DFT results

| Compound | Symmetry | Theory | Remark | Result |
|---|---|---|---|---|
| LaSc2Ga2 | #139 | DFT-PBEsol | - | lowest optical phonon at the zone centre (negative if imaginary) 107.3 cm⁻¹ |
| BaSrAu2Sn | C2 | r²SCAN+D3(BJ) | doubtful: it includes the strain energy of another functional's geometry | energy of mixing from Ba2Au2Sn and Sr2Au2Sn in the Immm structure 11.09 meV/atom |